PBE predicts that TiVO3 (space group R3c, no. 161) has an E_form of -2.63 eV/atom.